DFT results

LuCuS2 (Pnma) was studied in r2SCAN meta-GGA, where its nearest neighbours (Cu–S) equals 2.29 Å and its nearest neighbours (Lu–S) equals 2.61 Å.
Within r2SCAN meta-GGA, Nb<sub>3</sub>AsTe<sub>3</sub> (P6<sub>3</sub>/m) is found to have a permittivity at 633 nm (ε1) of 7.1 and a permittivity at 633 nm (ε2) of 11.
SrMgAu2Zn (I-4m2) was studied in r2SCAN meta-GGA, where its formation energy equals -0.6 eV per atom.
TlCu<sub>2</sub>SnBr<sub>8</sub> (P-1) was studied in r²SCAN+rVV10, where its electron mass within layers equals 4.8 m_e, its electron density of states mass equals 5.0 m_e, its effective density of conduction states at 300 K equals 2.8e+20 per cm³, its distance to the next conduction band of its spin equals 0.91 eV, its hole mass equals 6.6 m_e and its hole mass within layers equals 6.3 m_e.
Sc<sub>2</sub>AsSe (P4/mmm) was studied in r2SCAN meta-GGA, where its plasma frequency equals 4.63 eV, its rms Fermi velocity equals 6.64 ×10⁵ m/s, its resistivity times mean free path equals 15.5 ×10⁻¹⁶ Ω m², its lowest plasma frequency equals 4.57 eV, its highest plasma frequency equals 4.75 eV and its resistivity times mean free path along best axis equals 15.3 ×10⁻¹⁶ Ω m².
AgCrUS<sub>4</sub> (Imma) was studied in r2SCAN meta-GGA, where its electrons per atom (filled shells, Ag 4d) equals 9.8, its band centre from the Fermi level (filled shells, Ag 4d) equals -4.18 eV, its electrons per atom (filled shells, Cr 3d) equals 4.7, its band centre from the Fermi level (filled shells, Cr 3d) equals -3.09 eV, its electrons per atom (filled shells, U 6d) equals 2.3 and its electrons per atom (filled shells, U 5f) equals 2.9.
Within r²SCAN+U, Ba3CrO5 (I4/mcm) is found to have a distance to the next valence band of its spin of 0.08 eV.
TiRhPdAu (Pmmm) was studied in r2SCAN meta-GGA, where its electrons per atom (filled shells, Ti 3d) equals 2.7, its band centre from the Fermi level (filled shells, Ti 3d) equals -3.04 eV, its electrons per atom (filled shells, Rh 4d) equals 8.4, its band centre from the Fermi level (filled shells, Rh 4d) equals -2.85 eV, its electrons per atom (filled shells, Pd 4d) equals 9.3 and its band centre from the Fermi level (filled shells, Pd 4d) equals -3.76 eV.